| crystal | space group | theory | remark | energy relative to the P6/mmm order with 60% unlike pairs [meV/atom] |
|---|---|---|---|---|
| ruthenium gallium germanide Ru3GaGe2 | P6_3/mmc, hexagonal | SCAN+rVV10 | doubtful: it includes the strain energy of another functional's geometry | 106.9 |